{"compound": "ZnCdGa", "space_group": "P4/nmm", "method": "vdW-DF3-opt2", "V/N [A^3/atom]": 18.8}
{"compound": "Co2Ni3", "space_group": "I4/mmm", "method": "DFT (PBEsol)", "V/N [A^3/atom]": 10.4}
{"compound": "MgAuAg3", "space_group": "Cmcm", "method": "DFT (PBEsol)", "V/N [A^3/atom]": 16.8}
{"compound": "Cs2NaLiTe2", "space_group": "P-4m2", "method": "PET-OMat-S+D3(BJ) (machine-learned potential)", "V/N [A^3/atom]": 36.6}
{"compound": "Pt4Se3S", "space_group": "Pm-3m", "method": "BEEF-vdW", "V/N [A^3/atom]": 18.4}
{"compound": "Ge4Sn2SeTe5", "space_group": "Cm", "method": "r2SCAN meta-GGA", "V/N [A^3/atom]": 28.9}
{"compound": "MgNiP", "space_group": "P4/nmm", "method": "DFT (PBEsol)", "V/N [A^3/atom]": 13.9}
{"compound": "RhPt3In", "space_group": "Cmcm", "method": "r2SCAN+D3(BJ)-ATM", "V/N [A^3/atom]": 15.6}
{"compound": "BeMg2Te2Se", "space_group": "Cm", "method": "PET-OMAD-S (machine-learned potential)", "V/N [A^3/atom]": 27.0}
{"compound": "BaCrS2", "space_group": "P4/nmm", "method": "r2SCAN meta-GGA", "V/N [A^3/atom]": 24.4}
{"compound": "ScInGaAlO6", "space_group": "R3", "method": "HSE06 hybrid DFT", "V/N [A^3/atom]": 10.3}
{"compound": "Y3AgZn2", "space_group": "P4/mmm", "method": "r2SCAN meta-GGA", "V/N [A^3/atom]": 23.0}
{"compound": "Sr4O3", "space_group": "P-43m", "method": "MACE-MPA-0 (machine-learned potential)", "V/N [A^3/atom]": 27.9}
{"compound": "SnTe3", "space_group": "P4/mmm", "method": "DFT (PBEsol)", "V/N [A^3/atom]": 31.2}
{"compound": "HfNb2CN2", "space_group": "I4mm", "method": "PET-OMAD-S (machine-learned potential)", "V/N [A^3/atom]": 11.0}
{"compound": "Be6CdHgS8", "space_group": "F-43m", "method": "SCAN0", "V/N [A^3/atom]": 16.7}